Calculated properties

DFT-r2SCAN run on Zr2MoCo [P4/mmm] finished: d ln μ/d ln V of the magnetic moment μ = 2.01, bulk modulus B = 140 GPa
r2SCAN+rVV10 run on LaCrC [P4/nmm] finished: d ln μ/d ln V of the magnetic moment μ = 2.12, bulk modulus B = 72.2 GPa
r2SCAN+rVV10 run on rhombohedral Ba12NP6 [No. 148] finished: d ln μ/d ln V of the magnetic moment μ = 0.24, bulk modulus B = 29.8 GPa
DFT-r2SCAN run on cubic NTi3Tl [No. 221] finished: d ln μ/d ln V of the magnetic moment μ = 3.09, bulk modulus B = 150 GPa
DFT-r2SCAN run on cubic Pt7Ru [No. 225] finished: d ln μ/d ln V of the magnetic moment μ = 3.39, bulk modulus B = 259 GPa
DFT-r2SCAN run on tetragonal In3Y12Zr [No. 123] finished: d ln μ/d ln V of the magnetic moment μ = 0.75, bulk modulus B = 48.2 GPa
DFT-r2SCAN run on orthorhombic EuIn2Rh [No. 63] finished: d ln μ/d ln V of the magnetic moment μ = 0.05, bulk modulus B = 69.1 GPa
DFT-r2SCAN run on tetragonal CoTi2V [No. 123] finished: d ln μ/d ln V of the magnetic moment μ = 2.23, bulk modulus B = 126 GPa
DFT-r2SCAN run on tetragonal AlMn3V2 [No. 123] finished: d ln μ/d ln V of the magnetic moment μ = 1.25, bulk modulus B = 83.6 GPa
DFT-r2SCAN run on cubic AlCrMnNb [No. 216] finished: d ln μ/d ln V of the magnetic moment μ = 1.03, bulk modulus B = 175 GPa
DFT-r2SCAN run on orthorhombic Ni3Pt5 [No. 65] finished: d ln μ/d ln V of the magnetic moment μ = 1.34, bulk modulus B = 238 GPa
DFT-r2SCAN run on cubic CSb2Sc6 [No. 225] finished: d ln μ/d ln V of the magnetic moment μ = 0.44, bulk modulus B = 83.0 GPa